When CsCu3Sc2S5 (space group Cmcm, #63) is calculated with r²SCAN, the absolute value of eQV_zz/h at the scandium nucleus is 8.36 MHz and the highest Sc NQR frequency is 1.76 MHz.
We ran r2SCAN+rVV10 on KAg3TiS4 (space group P-43m, #215) and found that its absolute value of eQV_zz/h at the sulfur nucleus is 7.09 MHz and its highest S NQR frequency is 3.55 MHz.